Computed values

Compound & System & Theory & Remark & Result \\
\hline
clean TiN(100) & MoCl5 adsorbed on a full inhibitor layer of 1-octanethiol (bound by OctSH → C8H17S* + ½ H2; 5.6 per nm²), A = 1.78 nm² per cell & transition-state theory on r2SCAN+rVV10 & not checked against measurements; with estimated vibrations & log10 of the prefactor of molecular desorption in s⁻¹ (400 °C) 16.8 \\
clean Mo(110) surface & MoCl5 adsorbed on a full inhibitor layer of benzenethiol (bound by PhSH → C6H5S* + ½ H2; 2.0 per nm²), A = 1.54 nm² per cell & transition-state theory on r2SCAN+rVV10 & not checked against measurements; with estimated vibrations & log10 of the prefactor of molecular desorption in s⁻¹ (400 °C) 18.1 \\
clean W(110) surface & HfCl4 adsorbed on a full inhibitor layer of butanoic acid (bound by nPrCOOH → C4H7O* + O* + ½ H2; 4.0 per nm²), A = 1.48 nm² per cell & transition-state theory on r2SCAN+rVV10 & not checked against measurements; with estimated vibrations & log10 of the prefactor of molecular desorption in s⁻¹ (250 °C) 18.3 \\
clean Pt(111) surface & H2 adsorbed on a full inhibitor layer of butanethiol (bound by BuSH → C4H9S* + ½ H2; 5.4 per nm²), A = 1.67 nm² per cell & transition-state theory on r2SCAN+rVV10 & this method missed its lab check on layers' densities and losses; the reference surface relaxed to a lower form & log10 of the prefactor of molecular desorption in s⁻¹ (250 °C) 10.8; log10 of the rate constant of molecular desorption in s⁻¹ (150 °C) 11.6; log10 of the rate constant of molecular desorption in s⁻¹ (250 °C) 11.5; log10 of the rate constant of molecular desorption in s⁻¹ (350 °C) 11.3; log10 of the rate constant of molecular desorption in s⁻¹ (450 °C) 11.2 \\
amorphous MoO3 with 4.1 OH per nm² (a model of molybdenum's native oxide), carrying the product of O-H* + Ru(acac)2(CO)2 → O-Ru(acac)(CO)2* + Hacac & H2 adsorbed, A = 1.46 nm² per cell & transition-state theory on r2SCAN+rVV10 & not checked against measurements; one patch of a glass that a learned potential made; the precursor's own reaction is doubtful & log10 of the prefactor of molecular desorption in s⁻¹ (250 °C) 12.5; log10 of the rate constant of molecular desorption in s⁻¹ (250 °C) 12.9; log10 of the rate constant of molecular desorption in s⁻¹ (350 °C) 12.9; log10 of the rate constant of molecular desorption in s⁻¹ (450 °C) 12.8 \\
Si(100)-(2×1), with one H on each dimer atom, carrying the product of Si-H* + Ru(C6H6)(chd) → Si-Ru(C6H6)(chd·H)* & H2 adsorbed, 1.18 nm² cell & transition-state theory on r2SCAN+rVV10 & not checked against measurements & log10 of the prefactor of molecular desorption in s⁻¹ (250 °C) 12.3; log10 of the rate constant of molecular desorption in s⁻¹ (150 °C) 12.5; log10 of the rate constant of molecular desorption in s⁻¹ (250 °C) 12.5; log10 of the rate constant of molecular desorption in s⁻¹ (350 °C) 12.5; log10 of the rate constant of molecular desorption in s⁻¹ (450 °C) 12.4 \\
clean Cu(111) surface & tricarbonyl(trimethylenemethane)ruthenium adsorbed on a full inhibitor layer of trichloro(propyl)silane (bound by Si(nPr)Cl3 → SiC3H7Cl2* + Cl*; 2.0 per nm²), less one molecule per cell,, A = 1.48 nm² per cell & transition-state theory on r2SCAN+rVV10 & not checked against measurements; with estimated vibrations & log10 of the prefactor of molecular desorption in s⁻¹ (250 °C) 18.1; log10 of the rate constant of molecular desorption in s⁻¹ (150 °C) 3.5; log10 of the rate constant of molecular desorption in s⁻¹ (250 °C) 6.3; log10 of the rate constant of molecular desorption in s⁻¹ (350 °C) 8.2 \\
AlN(0001), with NH2 on three in four of the top Al atoms and NH3 on the rest, carrying the product of N-H* + Ru(EtCp)(NC4H4) → N-Ru(EtCp)* + pyrrole & H2 adsorbed, A = 1.00 nm² per cell & transition-state theory on r2SCAN+rVV10 & not checked against measurements; the polar slab has an unscreened field; the precursor's own reaction is doubtful & log10 of the prefactor of molecular desorption in s⁻¹ (250 °C) 12.5; log10 of the rate constant of molecular desorption in s⁻¹ (150 °C) 12.7; log10 of the rate constant of molecular desorption in s⁻¹ (250 °C) 12.7; log10 of the rate constant of molecular desorption in s⁻¹ (350 °C) 12.6; log10 of the rate constant of molecular desorption in s⁻¹ (450 °C) 12.6 \\